Simulation summary

compound  theory  remark  result
amorphous (Al2O3)0.258(MgO)0.34(HfO2)0.226(SiO2)0.176  r2SCAN+rVV10  a learned potential made the glass  mass density (ρ) 4.41 g/cm3
amorphous (HfO2)0.773(Ta2O5)0.098(La2O3)0.086(Sc2O3)0.043  r2SCAN+rVV10  a learned potential made the glass  mass density (ρ) 8.499 g/cm3; Young's modulus 123.425 GPa; mean number of nearest neighbours around a cation 6.480; avg. bond length 2.166 Å; ΔEf -3.628 eV atom⁻¹